ZnCoRhMn in #216 by optPBE-vdW => density of states within about 0.4 eV of the Fermi energy 1.111 states/eV per atom, spin polarization near E_F 38.41 %, largest atomic spin magnetic moment 2.863 μB
CoTi2 in #227, Nb_Ti defect (6-fold site), sublattice concentration 1/16 by OFR2 => density of states within about 0.4 eV of the Fermi energy 1.151 states/eV per atom
Pt5SSe4Te5 in #156, P_Se defect (site 4 of 4), sublattice concentration 1/12 by HSE06+D3(BJ) => density of states within about 0.4 eV of the Fermi energy 0.263 states/eV per atom
ZrGe in #15 by r2SCAN meta-GGA => density of states within about 0.4 eV of the Fermi energy 0.358 states/eV per atom
TaHf4Se10 in #2, Nb_Hf defect (site 1 of 2), sublattice concentration 1/8 by r²SCAN+SOC => density of states within about 0.4 eV of the Fermi energy 0.323 states/eV per atom
HfNb2B4 in Immm, neutral B vacancy (3-fold site), 35-atom cell by r²SCAN+D3(BJ)-ATM => density of states within about 0.4 eV of the Fermi energy 0.214 states/eV per atom
CdSnSe2 in #123, Ga_Cd defect, sublattice concentration 1/8 by DFT (PBEsol) => density of states within about 0.4 eV of the Fermi energy 0.200 states/eV per atom
Fe3H4O2F8 in C2/m, neutral O vacancy, 34-atom cell by DFT (PBEsol) (remark: not the ground state) => density of states within about 0.4 eV of the Fermi energy 0.406 states/eV per atom, spin polarization near E_F -96.48 %, net spin magnetic moment per cell 28 μB, largest atomic spin magnetic moment 3.941 μB
Al2Zn9Sc3 in #12 by TM => density of states within about 0.4 eV of the Fermi energy 0.449 states/eV per atom
AlPd2 in #62 by DFT (PBEsol) => density of states within about 0.4 eV of the Fermi energy 0.367 states/eV per atom
RuSn2 in I4/mcm by optPBE-vdW => density of states within about 0.4 eV of the Fermi energy 0.656 states/eV per atom
YHf5N6 in C2/m by HSE06 hybrid DFT => density of states within about 0.4 eV of the Fermi energy 0.265 states/eV per atom
Si7C in #8, Ga_C defect (site 2 of 2), sublattice concentration 1/4 by WC => density of states within about 0.4 eV of the Fermi energy 0.145 states/eV per atom
Cu2RhTi in #123, neutral Rh_Ti defect, 32 atoms/cell by WC => density of states within about 0.4 eV of the Fermi energy 0.840 states/eV per atom
Al6N4PSb in Cm, neutral Al vacancy (site 2 of 6), 24-atom cell by r²SCAN+SOC => density of states within about 0.4 eV of the Fermi energy 0.198 states/eV per atom
NbRh3 in Pm-3m by LDA (VWN) => density of states within about 0.4 eV of the Fermi energy 0.636 states/eV per atom